Calculated properties

Within the Bethe-Salpeter equation for an X-ray absorption spectrum (on r²SCAN's bands), (SF3)(BF4) (P23) (element: S) is found to have a cross-section at the first peak of the S K edge by the Bethe-Salpeter equation of 1.47 Mb.